Computed values

| compound | method | result |
|---|---|---|
| H-transfer step from adsorbed CCH2CH2CCCHCHC to the Ru(0001) surface, CCH2CH2CCCHCHC* → CCHCH2CCCHCHC* + H* | rev-vdW-DF2 | C-H distance in the transition state (breaking bond) 1.56 Å; magnitude of the transition state's imaginary frequency (rigid slab) 844 cm-1; net Bader charge on the adsorbate in the transition state -1.35 e; zero-point correction to the forward barrier -0.12 eV |
| cyclo[CCHCH(O)CHCHCH](ads) + O(ads) → cyclo[CCCH(O)CHCHCH](ads) + OH(ads) on Mo(321) | rev-vdW-DF2 | C-H distance in the transition state (breaking bond) 1.62 Å; H-O distance in the transition state (forming bond) 1.26 Å; magnitude of the transition state's imaginary frequency (rigid slab) 1522 cm-1; net Bader charge on the adsorbate in the transition state -2.89 e; zero-point correction to the forward barrier -0.13 eV |